r2SCAN+rVV10 gives Li2PaBr6 in P-31m an average QTAIM atomic volume of Li of 3.9 Å^3, an average QTAIM atomic volume of Pa of 20.5 Å^3 and an average QTAIM atomic volume of Br of 38.2 Å^3.

r²SCAN predicts that Ba2Au4ZnGa3 in P-4m2 has an average QTAIM atomic volume of Ba of 25.5 Å^3, an average QTAIM atomic volume of Au of 27.1 Å^3, an average QTAIM atomic volume of Zn of 16.2 Å^3 and an average QTAIM atomic volume of Ga of 17.3 Å^3.

r²SCAN gives FeCoAlSi in F-43m an average QTAIM atomic volume of Fe of 13.4 Å^3, an average QTAIM atomic volume of Co of 13.6 Å^3, an average QTAIM atomic volume of Al of 4.0 Å^3 and an average QTAIM atomic volume of Si of 11.7 Å^3.

r²SCAN predicts that SrAu2F8 in I422 has an average QTAIM atomic volume of Sr of 16.6 Å^3, an average QTAIM atomic volume of Au of 17.2 Å^3 and an average QTAIM atomic volume of F of 15.3 Å^3.

r²SCAN predicts that BiCoSe in Pmn21 has an average QTAIM atomic volume of Bi of 24.6 Å^3, an average QTAIM atomic volume of Co of 12.4 Å^3 and an average QTAIM atomic volume of Se of 22.9 Å^3.

r²SCAN predicts that SrGe(BO3)2 in R-3 has an average QTAIM atomic volume of Sr of 16.6 Å^3, an average QTAIM atomic volume of Ge of 5.9 Å^3, an average QTAIM atomic volume of B of 1.6 Å^3 and an average QTAIM atomic volume of O of 13.8 Å^3.

r2SCAN+U gives BiV2O6 in P-1 an average QTAIM atomic volume of Bi of 17.2 Å^3, an average QTAIM atomic volume of V of 6.8 Å^3 and an average QTAIM atomic volume of O of 13.6 Å^3.

r²SCAN predicts that ordered CaRh2In0.5Ga1.5 in P-4m2 has an average QTAIM atomic volume of Ca of 13.8 Å^3, an average QTAIM atomic volume of Rh of 23.2 Å^3, an average QTAIM atomic volume of In of 19.7 Å^3 and an average QTAIM atomic volume of Ga of 16.1 Å^3.